Computed values

NiPd4 in I4/mmm was studied in DFT-LDA, where its DOS within ~0.2 eV of E_F equals 1.807 states/eV per atom, its electron spin polarization in an energy window around E_F equals -34.00 % and its maximum site-projected spin moment equals 0.814 Bohr magnetons.

MgNY3 in Pm-3m (-1.5% (001) biaxial strain) was studied in r2SCAN meta-GGA (remark: without LO-TO splitting), where its highest-frequency Γ mode without LO–TO splitting equals 358 1/cm.

Within DFT (PBEsol), AgSi3Sr in Fmm2 is found to have a volume of 19 Å3/atom.

Mo2W in Fd-3m (constrained to the WCr2 lattice) was studied in HSE06 hybrid DFT, where its calculated bandgap energy equals 0.0 eV.

BiBrO2Sn in I4mm was studied in rev-vdW-DF2, where its hole effective mass m_h* harmonically averaged over directions equals 1.204 mₑ, its arithmetic mean of the Voigt and Reuss shear moduli equals 25.32 GPa, its Young's modulus (Voigt–Reuss–Hill average) equals 63.16 GPa, its C11 equals 104.5 GPa and its C12 equals 66.94 GPa.

ordered Al0.25Ga0.75P in P3m1 (strained +1.8% in shear between [0001] and [1-100]) was studied in r2SCAN0, where its calculated bandgap energy equals 3.0 eV.

ZnGeO3 (zinc metagermanate) in R32 (constrained to the ZnSnO3 lattice) was studied in HSE06 hybrid DFT, where its calculated minimum vertical band gap equals 2.782 eV.

Within HSE06 hybrid DFT, As3BiCa4K4 in I4mm (remark: doubtful: it includes the strain energy of another functional's geometry) is found to have an excess enthalpy over a mechanical mixture of P4/nmm KCaAs and P4/nmm KCaBi of 8.308 meV atom⁻¹.